monoclinic LuSc3H4O4Se4 (Cm) by MACE-MPA-0+D3(BJ) (machine-learned potential) => S-wave velocity of the polycrystalline material 2.535 km s⁻¹, Debye temperature from elastic constants 347.8 K
tetragonal YFeB (P4/nmm) by GGA-PBEsol => S-wave velocity of the polycrystalline material 2.918 km s⁻¹, Debye temperature from elastic constants 385.7 K
tetragonal Co2Ni3 (I4/mmm) by GGA-PBEsol => S-wave velocity of the polycrystalline material 3.615 km s⁻¹, Debye temperature from elastic constants 549.4 K
CoNiAg14 (Cmmm) by PET-OMat-S (machine-learned potential) => S-wave velocity of the polycrystalline material 1.616 km s⁻¹, Debye temperature from elastic constants 211.2 K
orthorhombic AgAlTeSe (I2_12_12_1) by PET-MAD-S 1.6+D3(BJ) (machine-learned potential) => S-wave velocity of the polycrystalline material 1.698 km s⁻¹, Debye temperature from elastic constants 189.8 K
Y3Cu3PdGa4 (Imm2) by PET-MAD-S 1.6 (machine-learned potential) => S-wave velocity of the polycrystalline material 2.518 km s⁻¹, Debye temperature from elastic constants 318.7 K
monoclinic K4TlInCl6 (C2/m) by GGA-PBEsol => S-wave velocity of the polycrystalline material 1.691 km s⁻¹, Debye temperature from elastic constants 179.7 K
monoclinic IrRh2Co3Ni2 (C2/m) by MACE-MPA-0 (machine-learned potential) => S-wave velocity of the polycrystalline material 3.268 km s⁻¹, Debye temperature from elastic constants 467.4 K
tetragonal ordered Fe2Ga0.5Al2.5 (P4/mmm) by GGA-PBEsol => S-wave velocity of the polycrystalline material 3.853 km s⁻¹, Debye temperature from elastic constants 553.3 K
orthorhombic Hg6ZnCd5Se4Te8 (Fmm2) by PET-MAD-S 1.6 (machine-learned potential) => S-wave velocity of the polycrystalline material 1.469 km s⁻¹, Debye temperature from elastic constants 153.8 K
trigonal Co3Si2Ge (P-3m1) by r²SCAN => S-wave velocity of the polycrystalline material 3.077 km s⁻¹, Debye temperature from elastic constants 461.5 K
rhombohedral Li12TaBi3O16 (R3m) by MACE-MPA-0 (machine-learned potential) => S-wave velocity of the polycrystalline material 2.931 km s⁻¹, Debye temperature from elastic constants 442.8 K
orthorhombic ScSbTe3 (Pnma) by GGA-PBEsol => S-wave velocity of the polycrystalline material 1.554 km s⁻¹, Debye temperature from elastic constants 164.5 K
ZnCd5Se3S3 (Pm) by GGA-PBEsol => S-wave velocity of the polycrystalline material 1.859 km s⁻¹, Debye temperature from elastic constants 211.9 K
orthorhombic B2NP (Pmn2_1) by GGA-PBEsol => S-wave velocity of the polycrystalline material 7.950 km s⁻¹, Debye temperature from elastic constants 1272 K
WMo3P6SbAs (Cm) by r²SCAN => S-wave velocity of the polycrystalline material 4.016 km s⁻¹, Debye temperature from elastic constants 526.1 K
tetragonal Zr6Co4AgAu (I4/mmm) by MACE-MPA-0 (machine-learned potential) => S-wave velocity of the polycrystalline material 1.779 km s⁻¹, Debye temperature from elastic constants 230.5 K
triclinic Rb2InBiBr4Cl2 (P1) by PET-MAD-S 1.6 (machine-learned potential) => S-wave velocity of the polycrystalline material 1.092 km s⁻¹, Debye temperature from elastic constants 108.6 K
tetragonal Mg2Y3ScPd6 (I4mm) by r²SCAN => S-wave velocity of the polycrystalline material 2.173 km s⁻¹, Debye temperature from elastic constants 272.2 K
AgHg2GaSe3S (Cm) by GGA-PBEsol => S-wave velocity of the polycrystalline material 1.557 km s⁻¹, Debye temperature from elastic constants 177.0 K
orthorhombic La4PtNiPd2 (Pmm2) by HSE => S-wave velocity of the polycrystalline material 1.542 km s⁻¹, Debye temperature from elastic constants 176.8 K
orthorhombic Ti6InGaO2 (Amm2) by MACE-MPA-0 (machine-learned potential) => S-wave velocity of the polycrystalline material 3.323 km s⁻¹, Debye temperature from elastic constants 456.9 K
tetragonal Sc4Mn4PbSi3 (I4mm) by MACE-MPA-0 (machine-learned potential) => S-wave velocity of the polycrystalline material 2.929 km s⁻¹, Debye temperature from elastic constants 373.6 K
monoclinic AuAlSeS (Cm) by GGA-PBEsol => S-wave velocity of the polycrystalline material 1.930 km s⁻¹, Debye temperature from elastic constants 235.2 K